Calculated properties

The etch step (*O)SiF3 + HCl(g) → *OH + SiClF3(g) (HCl breaking the last Si-O back bond; once the site has reacted with 2 HF) on α-cristobalite SiO2(101) with 4.9 Q3 silanols per nm² (1.63 nm^2 surface supercell) was studied in HSE06-D3(BJ)//r2SCAN+rVV10 (remark: not checked against measurements), where its adsorption energy before reaction (negative if bound) equals -0.50 eV, its reaction energy (from the separated reactants to the separated products) equals 0.45 eV, its reaction energy (from the separated reactants to the separated products, at the best site found) equals 0.37 eV, its reaction energy (from the separated reactants to the adsorbed products, before desorption) equals 0.11 eV and its desorption energy of the gaseous product equals 0.34 eV.
Within rev-vdW-DF2//r2SCAN+rVV10, the reaction Ge2H6(g) → GeH3* + GeH3* (dissociative adsorption; GeH3 goes to the Si atom and GeH3 to the Ge atom) at two bonded surface atoms (bare Si and bare Ge) on otherwise H-terminated Si(110) (periodic surface cell, 1.25 nm²) (remark: not checked against measurements) is found to have an adsorption energy before reaction (negative if bound) of -0.48 eV and a reaction energy (from the separated reactants to the product, at the best site found) of -1.98 eV.
The reaction SiCl2(g) → SiCl2* (addition to dangling bonds; the Si atom bridges the two sites) at the two atoms of one dimer (bare Si and bare Si) on otherwise H-saturated Si(001)(2×1) (periodic surface cell, 2.36 nm²) was studied in r2SCAN+rVV10 (remark: not checked against measurements; one of the step's bonds has already formed), where its adsorption energy before reaction (negative if bound) equals -2.08 eV.
The reaction N-SiH(NMe2)2* + NH2 → N-Si(NMe2)2* + NH3 (hydrogen abstraction by a radical; following N-H* + SiH(NMe2)3 → N-SiH(NMe2)2* + HNMe2; the grafted Si is bonded to one NH of the surface) on β-Si3N4(0001) terminated with 6.0 NH2 and 6.0 NH groups per nm² (slab area 1.50 nm² per cell) was studied in RPBE//r2SCAN+rVV10 (remark: not checked against measurements; no other adsorption site was searched), where its adsorption energy before reaction (negative if bound) equals -0.04 eV.
The etch step CH2F2(g) → CH2F (on 1 Hf and 1 O) + F (on 1 Hf) (CH2F2 breaking its C-F bond) on bare monoclinic HfO2(-111) (1.31 nm² cell) was studied in HSE06-D3(BJ)//r2SCAN+rVV10 (remark: not checked against measurements), where its adsorption energy before reaction (negative if bound) equals -0.69 eV and its reaction energy (from the separated reactants to the product) equals -2.11 eV.
Within HSE06-D3(BJ)//r2SCAN+rVV10, the etch step *Al + *OH + HCl(g) → *Al-Cl + H2O(g) (HCl turning OH into H2O) on hydroxyl-terminated α-Al2O3(0001) with 15.3 bridging OH groups per nm² (1.37 nm^2 surface supercell) (remark: not checked against measurements) is found to have an adsorption energy before reaction (negative if bound) of -0.51 eV and a reaction energy (from the separated reactants to the separated products) of 0.19 eV.
Within r2SCAN+rVV10, the etch step (*Ge)3GeH + HCl(g) → (*Ge)2GeHCl + *GeH (HCl breaking the Ge-Ge back bond) on (111) surface of germanium with every outermost atom terminated by a single hydrogen atom (supercell cross-section 1.25 nm²) (remark: not checked against measurements) is found to have an adsorption energy before reaction (negative if bound) of -0.14 eV and a reaction energy (from the separated reactants to the product) of 0.35 eV.